Simulation summary

copper cobalt rhodium oxide (Cu₂CoRhO₄) [C2/m] by HSE06 -> calculated VBM–CBM gap 2.21 eV
barium beryllium aluminum iodide (BaBeAlI₇) [P1] by r2SCAN+rVV10 -> formation energy per atom -1.09 eV atom⁻¹
lithium silver boride (Li₂AgB) [P3̄m1] by anisotropic Eliashberg theory in r2SCAN -> anisotropic Migdal–Eliashberg critical temperature T_c calculated with r²SCAN 23.1 K
intermetallic NaLi₂Bi [Fm3̄m] by r2SCAN+rVV10 -> formation energy per atom -0.60 eV atom⁻¹
palladium gold oxide (PdAu₂O₄) [I4₁/a] by r2SCAN -> formation energy per atom -0.25 eV atom⁻¹
ordered Ta₀.₅Nb₀.₅S₃ [Pm] by rev-vdW-DF2 -> crystal density 5.36 g/cm³, formation energy with respect to competing phases 36 meV/atom, electronic DOS g(E_F) 0.26 per eV per atom
nickel phosphide (NiP₄) [I4₁/a] by r2SCAN -> formation energy per atom -0.22 eV atom⁻¹
yttrium dicarbide [C2/m] by r2SCAN -> crystal density 4.76 g/cm³, formation energy with respect to competing phases 43 meV/atom, cohesive energy 6.82 eV atom⁻¹, electronic DOS g(E_F) 0.11 per eV per atom [lab value: YC2 (tetragonal, I4/mmm): density = 4.53 g/cm³ (theoretical), cohesive energy = 6.81 eV per atom (atomization energy from thermochemical data at 298 K)]
BNZr₂ [Cmcm] by r2SCAN -> net spin moment 0.00 Bohr magnetons per atom
SnNbSe2 [P-6m2] by r2SCAN -> CIE L* 70, smallest principal value of ħω_p 2.03 eV, plasmonic quality factor −ε_1/ε_2 at 633 nm 0.00
tantalum germanide (Ta₂Ge) [I4/mcm] by r2SCAN+rVV10 -> atomic volume 16.6 Å3/atom
orthorhombic lithium thioindate by r2SCAN, of the electrons alone, at long wavelengths -> index of refraction 2.142, n_max − n_min 0.043 [lab value: refractive index = 2.2265 (single crystal, at 650 nm, middle principal value, as-grown)]
cesium bismuth sulfide (CsBiS₂) [R3̄m] by DD-RSH-CAM with spin-orbit coupling -> calculated difference between the lowest direct and fundamental band gaps (E_dir − E_g) in DD-RSH-CAM 0.41 eV
ordered BaHf₀.₈₇₅Ti₀.₁₂₅O₃ [C2/m] by r2SCAN, of the electrons alone, at long wavelengths -> index of refraction 2.123, n_max − n_min 0.002
Cl₆GeMgRb₂ [Pmc2₁] by HSE06 -> calculated direct band gap 3.47 eV
Ca2HoTaO6 [P21/c] by r2SCAN (remark: without LO-TO splitting) -> maximum zone-center phonon frequency (no LO-TO splitting) 795 cm-1